At the r2SCAN+rVV10 level, ordered In0.25Ga0.75Se (P3m1, trigonal) (under biaxial strain of +2% in the (0001) plane, other dimensions fixed) shows a conduction-band effective mass of 0.12 m₀. According to PBEsol, GdNi2 (Fd-3m, cubic) has an electronic density of states near the Fermi level (within about 0.2 eV) of 0.492 states/eV per atom and a highest spin moment of any atom of 6.782 μB.